Crystal; Space group; System; Theory; Remark; Segregation energy per Ir atom from the bulk to the relaxed fracture surface (negative for an embrittler) [eV]; Relative change in relaxed W_sep vs. the pure crystal [%]; Griffith work of fracture after relaxation (both fracture surfaces together) [J/m2]
cobalt disilicide (CoSi2); #225; brittle cleavage along a (111) sheet of Ir solutes occupying Co lattice sites, fluorite-type structure, 2.05 Ir per nm² (1 per 4 primitive surface cells), charge-neutral cell, cleaved between atomic planes 1.53 Å apart, Si-terminated on both sides; r2SCAN+rVV10 on r2SCAN geometries; not checked against measurements; -0.44; -3.8; 3.70